La7RuPt4 in No. 8, Vac_La× defect (site 1 of 7), calculated in a cell of 36 atoms
functional: r²SCAN
mean outward shift of the defect site's first shell of neighbours: -0.803 Å
largest shift of a host atom: 1.996 Å

Mo3Si4 in I4/mmm, neutral Si vacancy (10-fold site), 35-atom cell
functional: r²SCAN
mean outward shift of the defect site's first shell of neighbours: -0.018 Å
largest shift of a host atom: 0.173 Å

LaSnSe in No. 139, Vac_Sn× defect, calculated in a cell of 30 atoms
functional: r²SCAN
mean outward shift of the defect site's first shell of neighbours: -0.006 Å
largest shift of a host atom: 0.084 Å

Fe7Rh in No. 229, Vac_Fe× defect (next to 8 Fe), calculated in a cell of 32 atoms
functional: r²SCAN
mean outward shift of the defect site's first shell of neighbours: -0.101 Å
largest shift of a host atom: 0.101 Å

TiTaCo2Al4 in No. 25, Vac_Ta× defect, calculated in a cell of 32 atoms
functional: r²SCAN
mean outward shift of the defect site's first shell of neighbours: -0.035 Å
largest shift of a host atom: 0.172 Å

Ba4Sc3O10 in No. 139, Vac_O× defect (site 2 of 4), calculated in a cell of 34 atoms
functional: r²SCAN
mean outward shift of the defect site's first shell of neighbours: 0.211 Å
largest shift of a host atom: 0.224 Å

Y2PdGa7 in No. 99, Vac_Ga× defect (site 1 of 5), calculated in a cell of 30 atoms
functional: r²SCAN
mean outward shift of the defect site's first shell of neighbours: -0.261 Å
largest shift of a host atom: 0.274 Å

WMoGeSi3 in No. 99, Mo_W× defect, calculated in a cell of 24 atoms
functional: r²SCAN
mean outward shift of the defect site's first shell of neighbours: -0.001 Å
largest shift of a host atom: 0.003 Å